With r2SCAN, we obtain for tetragonal NiFeScP2 in I-4m2, #119 an energy of formation of -0.92 eV per atom.

With r2SCAN, we obtain for tetragonal Al4Pt3IrSr2 in P-4m2, #115 an energy of formation of -1.01 eV per atom.

With r2SCAN, we obtain for monoclinic Sr17Ba in C2/m, #12 an energy of formation of -0.01 eV per atom.

Calculations on monoclinic LaH2I3 in C2/m, #12 with r2SCAN+rVV10 yield an energy of formation of -1.09 eV per atom.

Calculations on Pt2SbS4 in I41/a with r2SCAN yield an energy of formation of -0.38 eV per atom.

With r2SCAN, we obtain for NaGe6As6 in C2/m an energy of formation of -0.10 eV per atom.

With r2SCAN+rVV10, we obtain for hexagonal Tl3OI in P6_3/mmc, #194 an energy of formation of -0.71 eV per atom.

Calculations on cubic InHfRh2 in Fm-3m, #225 with r2SCAN yield an energy of formation of -0.85 eV per atom.

With r2SCAN, we obtain for monoclinic Cm(CN2)Cl in P2_1/m, #11 an energy of formation of -1.31 eV per atom.

With r2SCAN, we obtain for tetragonal Ir4Ca2Ge3As in P-4m2, #115 an energy of formation of -0.69 eV per atom.

With r2SCAN, we obtain for LaAuAs2 in P4/nmm an energy of formation of -0.91 eV per atom.

Calculations on cubic Na6GeBr8 in Fm-3m, #225 with r2SCAN+rVV10 yield an energy of formation of -1.55 eV per atom.